First-principles data

When ScSbSe [P4/nmm] is calculated with r2SCAN+rVV10, the density is 5.68 g cm⁻³, the energy relative to competing phases is 90 meV atom⁻¹, the cohesive energy per atom is 4.50 eV/atom and the DOS at the Fermi level is 0.38 per eV per atom.
When GeS2 [Fdd2] is calculated with r²SCAN, the density is 2.82 g cm⁻³, the energy relative to competing phases is -119 meV atom⁻¹ and the cohesive energy per atom is 3.66 eV/atom. In experiments on it, the density is 2.94 g/cm³ (orthorhombic, single crystal). In experiments on GeS2 (phase not stated), the cohesive energy is 3.63 eV per atom (heats of formation).
We ran r2SCAN+rVV10 on Ta2Ni3S8 [Pbam] and found that its density is 5.59 g cm⁻³, its energy relative to competing phases is -30 meV atom⁻¹ and its cohesive energy per atom is 5.18 eV/atom.
We ran r²SCAN on ZrNi2Si2 [I4/mmm] and found that its density is 6.48 g cm⁻³, its energy relative to competing phases is -43 meV atom⁻¹, its cohesive energy per atom is 5.71 eV/atom and its DOS at the Fermi level is 0.51 per eV per atom.